Simulation summary

Q: What does DFT (PBE) give for a (10-10) slab of MnBi (manganese bismuth) (P6$_{3}$/mmc, #194) (11.2 Å thick film)?
A: The surface formation energy is 0.7 J/m2.

Task: estimate the DFT (r2SCAN) result for a substitutional zirconium impurity at the yttrium site (ZrY) in y-yttrium pyrosilicate (1 out of 8) (remark: doubtful).
Answer: highest spin moment of any atom 0.430 μ_B